DFT results

C-type Y2O3, zirconium dopant on an yttrium site, charge 0, spin 1/2, on the Y site with 6 O at a mean 2.28 Å, about C3 symmetry, nucleus: Y with 6 O at 2.25 to 2.33 Å, 3.52 Å from the atom with the most spin, mean of 3 alike by DD-PBE0 on HSE06 geometries (remark: hardly checked against measurements for such a metal; the isotropic part lacks core polarization) => A_iso(⁸⁹Y) -4.10 MHz, axial component b of the ⁸⁹Y hyperfine tensor (where A∥ = a + 2b) 0.11 MHz